Simulation summary

ZnTe, +2.4% (001) biaxial strain, out-of-plane dimension fixed; PBE+D3(BJ); min. optical phonon freq. at Γ (imag. as negative): 182.3 cm^-1
ZrWC₂ in P-6m2, no. 187, biaxially strained by +2% in the (0001) plane; PBEsol; mean atomic volume: 11.9 Å3/atom
MgBe4Au3 in R3; PBE; average DOS within approximately ±0.2 eV of the Fermi level: 0.196 states/eV per atom
Ta4MoWCo2 in P4/mmm, +2.25% biaxial strain in the (110) plane; EAM (force field); E_strain: 6.107 meV/atom; direction-averaged in-plane stress σip (positive for tension): 2.850 GPa